[HISS] As_Al substitutional defect near the Al2O3/In0.5Ga0.5As(001) interface (cation-terminated In0.5Ga0.5As face), 3.2 Å into the amorphous Al2O3 from interface 1, the upper cation-terminated (001) face of In0.5Ga0.5As against Al2O3, at a site bonded to 4 O (remark: one site in one model; not converged with the cell's size; the same calculation in HSE06 missed its lab check): E_t − E_v (+2/0), In0.5Ga0.5As = 0.09 eV